First-principles data

crystal, symmetry, theory, b-axis hole effective mass [m₀], hole effective mass mh* at 9° from [001] [m₀], m* of holes at 9° from the normal to (100) [m₀]
strontium calcium cerium arsenide (SrCaCe2As4), No. 10, r2SCAN+rVV10, 1.3, 1.3, 1.5